* Ba1 H1 I1 O1 (Pnma): r²SCAN and r²SCAN+rVV10 static ε$_{r}$ 8.1